Computed values

[r2SCAN, with independent particles] ZrRuRhAl (space group F-43m), gap: HSE06: layer thickness d (OD = 3, λ = 193 nm) = 45 nm, optical constant n of the film at a wavelength of 193 nm = 1.52, imaginary refractive index k of the film at 193 nm = 2.38
[r2SCAN+rVV10 with the gap of HSE06, with independent particles] IrTe3 (space group P21/c), gap: HSE06: layer thickness d (OD = 3, λ = 193 nm) = 56 nm, optical constant n of the film at a wavelength of 193 nm = 1.66, imaginary refractive index k of the film at 193 nm = 1.93
[r2SCAN, with independent particles] W2ReC3 (space group P-62c), gap: HSE06: layer thickness d (OD = 3, λ = 193 nm) = 46 nm, optical constant n of the film at a wavelength of 193 nm = 2.62, imaginary refractive index k of the film at 193 nm = 2.20
[r2SCAN, with independent particles] IrGe (space group Pnma), gap: HSE06: layer thickness d (OD = 3, λ = 193 nm) = 42 nm, optical constant n of the film at a wavelength of 193 nm = 2.57, imaginary refractive index k of the film at 193 nm = 2.41
[r2SCAN, with independent particles] ThPtSb3 (space group Pbcm), gap: HSE06: layer thickness d (OD = 3, λ = 193 nm) = 46 nm, optical constant n of the film at a wavelength of 193 nm = 1.33, imaginary refractive index k of the film at 193 nm = 2.39
[r2SCAN, with independent particles] LuHfRhIr (space group F-43m), gap: HSE06: layer thickness d (OD = 3, λ = 193 nm) = 48 nm, optical constant n of the film at a wavelength of 193 nm = 1.70, imaginary refractive index k of the film at 193 nm = 2.22
[r2SCAN with the gap of HSE06, with independent particles] Ba2BiAlTe3Se2 (space group Pnma), gap: HSE06: layer thickness d (OD = 3, λ = 193 nm) = 58 nm, optical constant n of the film at a wavelength of 193 nm = 1.60, imaginary refractive index k of the film at 193 nm = 1.87
[r2SCAN, with independent particles] ReB3 (space group P-6m2), gap: HSE06: layer thickness d (OD = 3, λ = 193 nm) = 62 nm, optical constant n of the film at a wavelength of 193 nm = 2.26, imaginary refractive index k of the film at 193 nm = 1.67
[PBEsol, with independent particles] Pt3AgIn6 (space group P-3m1), gap: HSE06: layer thickness d (OD = 3, λ = 193 nm) = 54 nm, optical constant n of the film at a wavelength of 193 nm = 1.36, imaginary refractive index k of the film at 193 nm = 2.02